Simulation summary

1. clean monoclinic HfO₂(001) surface, surface Hf atom (bonded to 5 O, and to F of the adsorbate; 0.9 Å below the adsorbate-free surface's top heavy atom; one of 2 alike) beside reacted F2 (split into 2 × F (on Hf)), coverage 0.95 per nm²: r²SCAN on r²SCAN+rVV10 geometries (remark: the surface is metastable, as it has a lower form; other products may be lower) Bader atomic charge q(Hf) in the electronic ground state 2.64 e, Hf Bader charge (core-hole state, incl. hole charge) 2.78 e